Simulation summary

| crystal | case | method | remark | result |
|---|---|---|---|---|
| bare rutile SnO2(110) | reaction SiMe3(NMe2) → SiMe3* + NMe2* (dissociative adsorption), surface supercell of 1.29 nm² | r2SCAN+rVV10 | sensitive to the slab's thickness | ZPE correction to the activation barrier, relative to the adsorbed state -0.02 eV; ZPE(TS) − ZPE(separated reactants) -0.03 eV; ZPE shift of the initial-state adsorption energy (before reaction) -0.01 eV |
| mono-Br-terminated Si(100)-(2×1) (one Br bonded to each dimer atom) | etch step (*Si)2(*SiBr)SiBr + HBr(g) → (*Si)2SiBr2 + *SiHBr (HBr breaking the Si-Si dimer bond), cell area 1.18 nm² | r2SCAN+rVV10 | - | ZPE correction to the activation energy from the adsorbed state -0.03 eV; ΔZPE of the transition state relative to the separated reactants -0.01 eV; zero-point energy change upon adsorption prior to reaction 0.02 eV; ZPE correction to the reaction energy (separated reactants → product) 0.07 eV |
| alpha-cristobalite SiO₂ (101) surface, single silanol coverage 4.9 /nm² | reaction O-H* + SiHCl3 → O-SiHCl2* + HCl (first ligand exchange), surface supercell of 1.63 nm² | r2SCAN+rVV10 | - | ZPE correction to the activation barrier, relative to the adsorbed state -0.01 eV; ZPE(TS) − ZPE(separated reactants) 0.00 eV; ZPE shift of the initial-state adsorption energy (before reaction) 0.01 eV; zero-point energy correction to the reaction energy from the separated reactants to the separated products -0.10 eV |
| H-covered 4H-SiC(11-20) | reaction SiH3(g) + H* → SiH4(g) (abstraction by a radical) at a surface Si atom, 1.07 nm² cell | r2SCAN+rVV10 | - | ZPE correction to the activation barrier, relative to the adsorbed state -0.11 eV; ZPE(TS) − ZPE(separated reactants) -0.09 eV; ZPE shift of the initial-state adsorption energy (before reaction) 0.02 eV; zero-point energy correction to the reaction energy from the separated reactants to the separated products 0.03 eV |